DFT results

- vanadium disilicide (P6₂22), C40 structure, in tension along [0001], other stresses relaxed: DFT-r2SCAN (remark: run without spin, though a magnetic state lies lower at the highest stress) bond length d of the most stretched Si–Si pair at a tensile strain of 12.5% 2.686 Å, bond length d of the most stretched Si–Si pair at a tensile strain of 15% 2.732 Å, bond length d of the most stretched Si–Si pair at a tensile strain of 17.5% 2.779 Å, bond length d of the most stretched Si–Si pair at a tensile strain of 20% 2.825 Å, bond length d of the most stretched Si–Si pair at a tensile strain of 22.5% 2.872 Å, bond length d of the most stretched Si–Si pair at a tensile strain of 25% 2.919 Å